Calculated properties

r²SCAN predicts that orthorhombic In$_{4}$Sr$_{2}$Ba [Immm] has an average volume per atom of 35.0 Å3/atom.
r²SCAN gives MgGeF6 [Fm-3m] a Ge–F nearest-neighbor distance of 1.79 Å and a Mg–F nearest-neighbor distance of 1.97 Å.